Computed values

We ran HSE06 ΔSCF on r²SCAN+rVV10 geometries on an O atom (bonded to H and C, and to Hf of the surface; donating an H bond to O) of intact adsorbed HCOOH on bare monoclinic HfO2(001) (coverage 0.95 per nm²) (remark: its lab check passed, but had no case like this; the surface is metastable, as it has a lower form; at best metastable, as a reacted form is lower; a bond of the surface opens) and found that its binding energy E_b of the oxygen 1s level with respect to the vacuum level of the surface without adsorbates (calibrated to one measured line) is 538.91 eV and its O 1s core-level shift with respect to the substrate line is 2.87 eV.
We ran rev-vdW-DF2//r²SCAN+rVV10 on the removal of one surface atom as Pd(g) on Pd(111) slab, initially bare, with Br surface coverage of 11.4 atoms per square nanometre (0.79 nm^2 surface supercell) (remark: not checked against measurements; a rebuilt layer, which a real surface needn't reach; an upper bound; its electronic state is in doubt; r2SCAN+rVV10's magnetism here may be an artefact) and found that its removal energy at the easiest site found, with any ligands taken from the surface is 4.14 eV.
When the exchange reaction SiH3F(g) + BH3(g) → SiH4(g) + BH2F(g) is calculated with CCSD(T)//ωB97X-D3(BJ) (remark: not checked against measurements), the singlet TS enthalpy relative to isolated reactants (T = 298 K) is 55.4 kJ/mol.
When an O atom (in C6O5W; bonded to C; O-C 1.14 Å) of reacted W(CO)6 (split into C6O5W (on Si and Ti) and O (on Si and Ti)) on clean C54-TiSi2(001) (adsorbed at a surface density of 0.64 × 10¹⁴ per cm²) is calculated with r²SCAN on r²SCAN+rVV10 geometries (remark: the thin slab distorts; the surface is metastable, as it has a lower form; other products may be lower), the Q_Bader of O (ground state) is -1.15 e, the Q_Bader of O (final state, incl. core-hole charge) is -0.74 e and the number of electrons gained by the adsorbate on core-hole formation from Bader analysis, which overestimates the charge transfer is 0.82.